tripotassium orthovanadate (space group P63, #173); r2SCAN; E_form -2.30 eV atom⁻¹